Calculated properties

Hf(NMe2)4 adsorbed on amorphous Ta2O5 with 4.7 OH per nm², associative (non-dissociative) adsorption at 0.79 nm⁻²
functional: r²SCAN+rVV10
remark: one small patch, and a learned potential made the glass; the surface is metastable, as it has a lower form; at best metastable, as a reacted form is lower in r2SCAN+rVV10
d_min(Hf_ads-O_surf): 2.20 Å
d_min(N_ads-Ta_surf): 2.18 Å
largest Δr(Hf–N) upon adsorption: 0.250 Å
largest Δr(C–N) upon adsorption: 0.033 Å

HfCp(NMe2)3 adsorbed on bare monoclinic HfO2(001), associative (non-dissociative) adsorption at 0.95 nm⁻²
functional: r²SCAN+rVV10
remark: partly dissociated, with a bond stretched by over 18%; the surface is metastable, as it has a lower form; a bond of the surface opens
d_min(Hf_ads-O_surf): 2.20 Å
d_min(N_ads-Hf_surf): 2.18 Å
largest Δr(Hf–N) upon adsorption: 0.483 Å
largest Δr(Hf–C) upon adsorption: 0.141 Å
largest Δr(C–N) upon adsorption: 0.037 Å